CuPtTa (P-6m2) | DFT (r2SCAN) | DOS near E_F (about ±0.2 eV): 0.552 states/eV per atom | average Fermi velocity: 5.707 10⁵ m/s | Drude plasma energy ħω_p averaged over directions: 6.099 eV | ab-plane unscreened plasma frequency: 5.429 eV | free-carrier plasma energy in the c direction: 7.255 eV | direction-averaged ρλ: 8.697 10⁻¹⁶ Ω m²
AuRb₂Br₃Cl (Amm2) | DFT (r2SCAN) | DOS near E_F (about ±0.2 eV): 0.475 states/eV per atom
Ta5W (P-3m1), at 8 GPa | DFT (LDA) | DOS near E_F (about ±0.2 eV): 1.011 states/eV per atom
La2RuCuC (P4/mmm) | optB88-vdW | DOS near E_F (about ±0.2 eV): 0.548 states/eV per atom